At the LDA on r2SCAN+rVV10 geometries level, a short-circuited Ru(0001)/Hf0.5Zr0.5O2(111)/Ru(0001) capacitor with a polar Pca2_1 film (film of 6 cation layers, cation-ordered alloy, lattice-matched hcp Ru, sharp interfaces and one domain, cubic fluorite as the P = 0 reference, first metal plane of the top electrode made of Nb, P down, away from the top interface) (remark: not checked against measurements) shows an out-of-plane electric field Ez inside the film (negative if antiparallel to P) of 6.3 MV/cm.

According to r2SCAN+rVV10, a short-circuited W(110)/wurtzite Al0.75Y0.25N(0001)/W(110) capacitor (8 cation layers, ordered zigzag-chain alloy, bcc W electrodes lattice-matched to the film, monodomain) (remark: not checked against measurements; the electrode is strained by up to 5.4%; an interface reacted) has an out-of-plane electric field Ez inside the film (negative if antiparallel to P) of 4.7 MV/cm.